Task: estimate the PBEsol result for the OsBiSe (0 1 0) surface (space group No. 14) (16.0 Å thick layer).
Answer: ionization energy 4.53 eV

Q: What does LDA give for Hg substituting for Al in Ni4Cu3Al (space group Pmm2) (1 in 4)?
A: The DOS within ~0.4 eV of E_F is 0.852 states/eV per atom.

Q: What does rVV10 give for a free-standing 2D crystal of ordered WSe0.5Te1.5 (space group No. 26) (number of layers: 3)?
A: The cleavage energy is 0.48 J m⁻².

Task: estimate the PBEsol result for the point defect Ag_Mg in Mg2Sc3Cu (space group No. 123) (1/8 substitution).
Answer: substitution energy E_sub -0.40 eV

Q: What does r2SCAN give for the neutral point defect Au_Ni in NiAu4Cu2 (space group No. 139) (28-atom simulation cell)?
A: The average outward displacement of the defect's nearest neighbors is 0.059 Å and the maximum host-atom displacement Δr_max is 0.081 Å.

Task: estimate the PBEsol+DMFT result for the MnFeS3 (0 1 0) surface (space group No. 11) (4.8 Å thick layer).
Answer: largest long-lived d-shell local moment in the paramagnetic state 1.843 Bohr magnetons and max. instantaneous d moment 2.551 Bohr magnetons

Q: What does HSEsol+SOC give for a (001)-oriented slab of MgScNi (film thickness ~8 Å, plane indexed on the ordered lattice, In replacing the outermost Mg atoms)?
A: The DOS within ~0.2 eV of E_F is 0.432 states/eV per atom.

Q: What does r2SCAN+SOC give for Ca2RhPdSn4 (space group Amm2)?
A: The DOS within ~0.4 eV of E_F is 0.360 states/eV per atom.